{"compound": "Al5In2GaAs8", "space_group": "I-4m2, #119", "method": "DFT (PBE)", "remark": "doubtful: it includes the strain energy of another functional's geometry", "energy relative to the composition-weighted average of InGa3As4 and Al3InAs4 in their P-43m forms [meV atom⁻¹]": 0.745}